{"compound": "orthorhombic BiSbSe₃", "space_group": "Pmn2₁, no. 31", "method": "r²SCAN+D4", "density [g/cm³]": 6.36, "energy above competing phases [meV/atom]": 49}
{"compound": "hexagonal Nb₂BSb", "space_group": "P6₃/mmc, no. 194", "method": "r²SCAN", "density [g/cm³]": 8.01, "energy above competing phases [meV/atom]": 76, "cohesive energy [eV/atom]": 5.93, "states at Fermi level [per eV per atom]": 0.32}
{"compound": "alamosite (PbSiO₃)", "method": "r²SCAN", "density [g/cm³]": 6.29, "energy above competing phases [meV/atom]": -17, "cohesive energy [eV/atom]": 5.57, "experiment": "density 6.49 g/cm³ (monoclinic, 293 K)"}
{"compound": "orthorhombic Sb₂O₂(SO₄)", "space_group": "P2₁2₁2, no. 18", "method": "r²SCAN+D4", "density [g/cm³]": 4.53, "energy above competing phases [meV/atom]": -2, "experiment": "Sb2O2(SO4) (phase not stated): density 4.89 g/cm³ (listed as specific gravity)"}
{"compound": "tetragonal CdIn₂SiP₄", "space_group": "I4̄2m, no. 121", "method": "r²SCAN", "density [g/cm³]": 4.37, "energy above competing phases [meV/atom]": 5, "cohesive energy [eV/atom]": 3.34}
{"compound": "tetragonal CaPd₂Si₂", "space_group": "I4/mmm, no. 139", "method": "r²SCAN", "density [g/cm³]": 5.91, "cohesive energy [eV/atom]": 4.74, "states at Fermi level [per eV per atom]": 0.51}
{"compound": "pilsenite (Bi₄Te₃)", "method": "r²SCAN+rVV10", "density [g/cm³]": 8.35, "energy above competing phases [meV/atom]": -8, "cohesive energy [eV/atom]": 2.73, "states at Fermi level [per eV per atom]": 0.02, "experiment": "density 8.45 g/cm³ (pilsenite)"}
{"compound": "rhombohedral KInO", "space_group": "R3m, no. 160", "method": "r²SCAN+rVV10", "density [g/cm³]": 4.64, "cohesive energy [eV/atom]": 3.36}
{"compound": "orthorhombic AlPN₂", "space_group": "Pmn2₁, no. 31", "method": "r²SCAN", "density [g/cm³]": 2.77, "energy above competing phases [meV/atom]": 197, "cohesive energy [eV/atom]": 4.93}
{"compound": "orthorhombic LiCuHfSe₂S", "space_group": "Cmcm, no. 63", "method": "r²SCAN", "density [g/cm³]": 6.14, "energy above competing phases [meV/atom]": 48, "cohesive energy [eV/atom]": 4.52}
{"compound": "double perovskite Rb₂AgSbCl₆", "method": "r²SCAN+rVV10", "density [g/cm³]": 3.48, "cohesive energy [eV/atom]": 3.07}
{"compound": "orthorhombic CaAl", "space_group": "Cmcm, no. 63", "method": "r²SCAN", "density [g/cm³]": 2.03, "energy above competing phases [meV/atom]": 33, "cohesive energy [eV/atom]": 3.10, "states at Fermi level [per eV per atom]": 0.44}